Simulation summary

Within r2SCAN+rVV10//rev-vdW-DF2, the step HCl* → Cl* + H* on the Si-terminated NbSi$_{2}$(10$\bar{1}$2) surface with a Cl precoverage of 9.1 nm⁻² (surface cell area 1.53 nm²) (remark: the same calculation in rev-vdW-DF2 missed its lab check on clean surfaces' barriers; the layer has a lower arrangement that the search missed; the surface itself rearranges; counts from the reactant's rearranged layer; the search may have missed a lower arrangement of the layer; may include a further rebuilding of the surface) is found to have an E$_{TS}$ relative to the gas-phase reactant of 0.74 eV.
HI decomposition (HI* → H* + I*) over F-modified Ir(111) with 13.6 F adatoms per nm² (surface cell area 1.03 nm²) was studied in r2SCAN+rVV10//rev-vdW-DF2 (remark: the same calculation in rev-vdW-DF2 missed its lab check on clean surfaces' barriers; any barrier to entering the layer is left out), where its E$_{TS}$ relative to the gas-phase reactant equals -1.52 eV.
Within RPBE//rev-vdW-DF2, the loss of one H atom from adsorbed (CH3)2NNH2 to the Rh(111) surface, leaving CH3N(CH2)NH2* and H*, at a PF3 precoverage of 3.0 per nm² (surface cell area 1.01 nm²) (remark: the barrier may be too high, as the path starts above the reactants' lowest state; the layer rearranges into a higher form than its reference, and a lower one may exist; any barrier to entering the layer is left out) is found to have an E$_{TS}$ relative to the gas-phase reactant of 1.00 eV.
Within optB88-vdW//rev-vdW-DF2, the surface reaction Ru(CH$_{2}$CHCHCH$_{2}$)(CO)$_{3}$(ads) → Ru(CH$_{2}$CHCHCH$_{2}$)(CO)$_{2}$(ads) + CO(ads) on CH$_{2}$CHCHCH$_{2}$-covered Ru(0001) (1.9 CH$_{2}$CHCHCH$_{2}$ per nm²) (surface cell area 1.59 nm²) (remark: the same calculation in rev-vdW-DF2 missed its lab check on clean surfaces' barriers) is found to have an E$_{TS}$ relative to the gas-phase reactant of -3.56 eV and a coverage-induced shift of the transition-state energy from its clean-surface value, both relative to the gas phase of -0.26 eV.
Within rev-vdW-DF2, the reaction AlH3(N(CH3)3)* → AlH3* + N(CH3)3* on Mo(110) precovered with 2.9 (CH3)3CN per nm² (surface cell area 1.75 nm²) (remark: this method missed its lab check on clean surfaces' barriers; only an estimate, as no saddle converged) is found to have an E$_{TS}$ relative to the gas-phase reactant of -1.43 eV.
Within r2SCAN+rVV10//rev-vdW-DF2, Si$_{3}$H$_{8}$* splitting into SiH$_{3}$SiH$_{2}$* and SiH$_{3}$* on the (111) facet of C54-TiSi$_{2}$, Si-terminated, with 15.4 F per nm² preadsorbed (surface cell area 1.36 nm²) (remark: the same calculation in rev-vdW-DF2 missed its lab check on clean surfaces' barriers; the layer has a lower arrangement that the search missed; the surface itself rearranges; counts from the reactant's rearranged layer; the top may be too high, as its layer is in a higher form than the reactant's; may include a further rebuilding of the surface; only an estimate, as no saddle converged) is found to have an E$_{TS}$ relative to the gas-phase reactant of 2.40 eV.
the reaction Cu(dmap)2* → Cu(CH$_{3}$N(CH$_{3}$)CH$_{2}$CH(CH$_{2}$)O)(dmap)* + H* on Al-terminated θ-CuAl$_{2}$(001) precovered with 2.7 C$_{2}$H$_{5}$ per nm², dmap being 1-dimethylamino-2-propoxide (1.83 nm² cell, dmap: 1-dimethylamino-2-propoxide) was studied in optB88-vdW//rev-vdW-DF2 (remark: the same calculation in rev-vdW-DF2 missed its lab check on clean surfaces' barriers; the surface itself rearranges), where its E$_{TS}$ relative to the gas-phase reactant equals -3.52 eV and its coverage-induced shift of the transition-state energy from its clean-surface value, both relative to the gas phase equals -0.36 eV.
the reaction Al(CH3)3* → Al(CH3)2* + CH3* on Al/Ni-terminated NiAl(110) precovered with 3.0 (EtCp) per nm² (1.64 nm² cell) was studied in optB88-vdW//rev-vdW-DF2 (remark: the same calculation in rev-vdW-DF2 missed its lab check on clean surfaces' barriers; the saddle has no imaginary mode on a rigid slab; the layer rearranges into a higher form than its reference, and a lower one may exist; any barrier to entering the layer is left out; the top lies below the separated reactants or products), where its E$_{TS}$ relative to the gas-phase reactant equals -0.23 eV.